PBEsol run on CdMnTe2 in P-3m1, (10-10) surface, 7.3 Å film (remark: not the ground state) finished: work function = 4.89 eV